Simulation summary

Crystal	Space group	System	Theory	Remark	Result
Cd2Pb2As3P	C2	-	r²SCAN+rVV10	-	mean atomic volume 29 Å³/atom
zircon-type thorium orthogermanate	-	-	r2SCAN	-	G 56 GPa; elastic modulus 152 GPa
La15InSi24O72	P1	-	r2SCAN	-	magnetization M 0.0 Bohr magnetons per atom
Zr2AlC MAX phase	P6_3/mmc	dilute As solute	r2SCAN	-	C-site substitutional solution enthalpy of As -0.42 eV; enthalpy of solution of As substituting for C at the solubility limit 2.30 eV; ΔV per As-for-C substitution 14.4 Å3
Y2Ni2In	P4/mbm	-	r2SCAN	-	average energy of a set of vacancies 1.29 eV
AgV2O6	P-1	-	HSE06	the magnetic order is undecided	maximum local magnetic moment 0.54 Bohr magnetons; saturation magnetization 0.09 T
zinc-blende magnesium selenide	F-43m	-	G0W0@r²SCAN (with r²SCAN's spin-orbit coupling added)	-	calculated E_g^dir (G0W0+SOC) 4.51 eV; smallest vertical gap minus band gap by single-shot GW including spin-orbit effects 0.00 eV
Mg7HgIn8Se16S4	P3m1	-	HSE06+D3	-	bandgap calculated with spin–orbit coupling (SOC) 1.41 eV; D_calc 5.14 g/cm3; decomposition energy (negative if stable) 58 meV atom⁻¹
BaSi2O5	Pnma	-	HSE06	-	calculated band gap E_g 6.7 eV
HfZrSeS5	Pm	-	r2SCAN	-	G 18 GPa; elastic modulus 46 GPa
YRu3Si2	P6/mmm	(20-21) face	r2SCAN	-	WF 4.4 eV
HfGeS	P4/nmm	-	r²SCAN+rVV10	-	degree of elongation of the equilibrium particle shape 1; Wulff shape flatness 1.64; fractional area of the dominant set of symmetry-equivalent faces on the Wulff polyhedron 39 %; mean surface energy of the equilibrium morphology 1.08 J/m²; 5 nm particle formation energy -1.073 eV per atom; Wadell sphericity of the Wulff polyhedron 0.88
α'-Sr2SiO4	Pnma	(001) surface	r2SCAN	-	surface energy per unit area 0.8 J/m²
clinopyroxene CaMnGe2O6	-	(11-1) face	r²SCAN+U	-	surface energy per unit area 0.9 J/m²
barium digermanate	Cmce	(001) face	the study of adsorption in HSE06+D4 (starting from r²SCAN's structures)	-	OH adsorption energy (HSE06+D4) 2.69 eV
PtZn2Al	F-43m	neutral zinc vacancy	r2SCAN	-	change in net spin moment caused by a single vacancy 0.00 Bohr magnetons